Simulation summary

r2SCAN ΔSCF gives a nearest-neighbor Hf<sub>Al</sub>–Si<sub>Al</sub> pair in rhombohedral AlLaO<sub>3</sub> (charge +2, atom: O with 1 Si at 1.78 Å, 1 Hf at 2.06 Å and 4 La at 2.60 to 2.97 Å, 1.8 Å from the defect) (remark: such values missed their lab check) a core-level O 1s binding-energy shift (relative to the perfect crystal) of 0.97 eV, an initial-state part of the O 1s shift (relative to the perfect crystal) of 1.03 eV and a final-state (screening) part of the O 1s shift (relative to the perfect crystal) of -0.06 eV.